Simulation summary

According to r²SCAN-D4//ωB97X-D3(BJ), gaseous Hf(NEtMe)⁺ (singlet, cation of: (ethylmethylamido)hafnium) has a singlet–triplet electronic energy gap (E_T − E_S) of 0.19 eV. According to transition-state theory on r²SCAN+rVV10, the reaction PH2(tBu) → C4H10P* + H* (by P-H scission, with the H going to the surface's O, opening one of the surface's Si-O bonds; PH2(tBu) = (tert-butyl)phosphine) on amorphous SiO2 with 4.1 OH per nm² (1.45 nm² cell, gas at 10 Pa) (remark: this method missed its lab check on sticking probabilities; a lower path may exist; one patch of a glass that a learned potential made; the product can fall back, so it assumes a further step that takes 1 s; the slab has a lower form; with estimated vibrations) has a log10(net TOF / s⁻¹) at 150 °C, without competing reactions of -22.0, a log10(net TOF / s⁻¹) at 250 °C, without competing reactions of -19.6, a log10(net TOF / s⁻¹) at 350 °C, without competing reactions of -18.7 and a log10(net TOF / s⁻¹) at 450 °C, without competing reactions of -18.1.